First-principles data

[B2GP-PLYP-D3(BJ)//ωB97X-D3(BJ)] the gas-phase dissociative ionization e⁻ + MoCpH(CO) → MoH(CO)⁺ + Cp + 2 e⁻ (remark: not checked against measurements): thermochemical threshold energy at 0 K = 11.45 eV
[DFT (PBEsol)] Σ49 (9-14)[11-2] symmetric tilt grain boundary in bcc Nb (remark: not checked against measurements; a lower structure may exist; may depend on the cell's size): work of separation = 3.76 J/m²
[DFT (PBEsol)] hydroxylated α-Al2O3(0001) (15.3 bridging OH/nm²), band of the bend of OH bonded to two Al (the lower in wavenumber of 2 such; 5 modes per cell), cell covering 1.4 square nanometres (remark: not checked against measurements; rough, from few k-points): infrared intensity (per cell, summed over both in-plane directions) = 2900 km/mol
[RPBE//rev-vdW-DF2] the reaction CCHCHCHCHC* → CCHCHCCHC* + H* on Ru(10-11): activation barrier from the adsorbed reactant = 0.27 eV
[r2SCAN+rVV10] a shorted capacitor of polar (Pca21) Hf0.5Zr0.5O2 (001) between Mo(110) electrodes, 8 cation planes thick, ordered alloy, bcc Mo strained to fit the film, abrupt single-domain model, polarization counted from cubic fluorite, with 1/2 F added for each outermost cation at its top interface, polarized away from the top interface, at the interface that the polarization points away from (remark: not checked against measurements): greatest height of the film's O beyond its outermost cations = 1.78 Å
[transition-state theory with Eckart tunneling on ωB97M-V//ωB97X-D3(BJ)] gas-phase reaction MoOF4 + Si(OH)(NH2)3 → MoO(OSi(NH2)3)F3 + HF, second reactant: a molecular model of a silanol on nitride; surface modeled: silicon nitride (remark: not checked against measurements): log10 of the rate constant in cm³ molecule⁻¹ s⁻¹ (100 °C, high-pressure limit) = -15.4, log10 of the rate constant in cm³ molecule⁻¹ s⁻¹ (200 °C, high-pressure limit) = -15.4, log10 of the rate constant in cm³ molecule⁻¹ s⁻¹ (300 °C, high-pressure limit) = -15.4, log10 of the rate constant in cm³ molecule⁻¹ s⁻¹ (400 °C, high-pressure limit) = -15.4
[HSE06 on r2SCAN geometries (VASP)] Si (silicon) [Fd-3m, cubic], interstitial H at the extrinsic stacking fault on (111), q = +1 (remark: not checked against measurements): segregation energy (on the lowest site in or beside the fault, negative if bound) = -0.049 eV
[PW6B95-D3(BJ)//ωB97X-D3(BJ)] gas-phase ligand exchange Ir(acac)(CO)2 + Al(C2H5)3 → Ir(C2H5)(CO)2 + Al(C2H5)2(acac), acac: acetylacetonate (remark: not checked against measurements): reaction enthalpy at 298 K = -104.2 kJ/mol
[r2SCAN+rVV10] bare monoclinic HfO2(-111), C atom (bonded to 3 H and Ga; C-Ga 1.96 Å) of intact adsorbed GaMe3, coverage 0.76 per nm²: bond length C-H = 1.09 Å, height above the adsorbate-free surface's top heavy atom = 3.0 Å
[hybrid DFT (HSE06)] trivalent silicon defect (neighbors: 2 Ge + 1 O) near the interface of Si-lattice-matched strained Si0.75Ge0.25(001) with a HfO2-on-SiO2 dielectric, 0.4 Å into the Si0.75Ge0.25 from interface 4, the lower (001) face of Si0.75Ge0.25 against SiO2, total charge -1, reaction: Si-H + H in a bond of the channel → bare Si + H2 (remark: one path at one site in one model; the bonds that change differ from those named; the products have a lower arrangement; this method missed its lab check): reverse barrier = 0.67 eV, reaction energy (final less initial state) = 0.85 eV
[DD-PBE0] one added water molecule (whole or as two hydroxyls) in amorphous In-Zn oxide (In:Zn = 5:1), at a site beside a void where it rests at charge 0 as two hydroxyls, with O bonded to In at 2.17 Å, In at 2.30 Å, In at 2.34 Å, and O bonded to In at 2.17 Å, In at 2.32 Å, In at 2.58 Å, Fermi level at the conduction band minimum, against water vapour (remark: a learned potential made the glass; not checked against measurements, and a related check on crystals missed; without dispersion; one site in one model): formation energy (charge 0) = -0.95 eV
[LAK on r2SCAN geometries] a-In–Ga–Zn–O with cation ratio In:Ga:Zn = 1:3:2, O atom (bonded to 1 In, 2 Ga and 1 Zn; 3.96 Å from the defect) at an O vacancy holding one H (charge +1; as H on metal; the missing O was bonded to 1 Ga and 3 Zn; nearest metals Ga at 1.7 Å, Zn at 2.1 Å, Zn at 2.1 Å, Zn at 2.3 Å and Ga at 3.0 Å) (remark: such values missed their lab check; a learned potential made the glass): quadrupole coupling C_Q of ¹⁷O = 3.75 MHz
[r2SCAN+rVV10] clean Ge(001) 2×1, reaction SnCl4(g) → SnCl3* + Cl* (dissociative adsorption; the two halves go to neighbouring atoms of two dimers in one row) at whichever two nearby dimer atoms give the lowest path (bare Ge and bare Ge), cell cross-section 2.56 nm² parallel to the surface (remark: this method missed its lab check on barriers; no saddle was found): activation barrier (from the start of the path) = 0.00 eV
[rev-vdW-DF2] 5-layer stack of BN in Ab Bc Ca Ac Ca stacking, stacking listed bottom to top, anions in uppercase (remark: not checked against measurements): valence band maximum relative to the vacuum above = -5.758 eV, conduction band minimum relative to the vacuum above = -1.809 eV
[unimolecular rate theory on CCSD(T)//PBE0-D3(BJ)] gaseous MoOCl2, 10 Pa mixed with 100 Pa of N2 (remark: the same calculation in ωB97M-V missed its lab check on main-group rates): log10 of an upper bound on the total one-step unimolecular decomposition rate in s⁻¹ (100 °C) = -44.1, log10 of an upper bound on the total one-step unimolecular decomposition rate in s⁻¹ (200 °C) = -32.1, log10 of an upper bound on the total one-step unimolecular decomposition rate in s⁻¹ (300 °C) = -24.4, log10 of an upper bound on the total one-step unimolecular decomposition rate in s⁻¹ (400 °C) = -19.0
[hybrid DFT (HSE06)] self-trapped holes (a peroxide at charge +2) in amorphous In-Zn oxide (In:Zn = 2:1), on atoms within a few Å of an O site at the top of the valence band, originally bonded to Zn at 1.90 Å, Zn at 1.91 Å, Zn at 1.98 Å, Zn at 2.11 Å, Fermi level at the conduction band minimum, against the perfect film (remark: a learned potential made the glass; not checked against measurements, and a related check on crystals missed; one site in one model): formation energy (charge +2) = 2.54 eV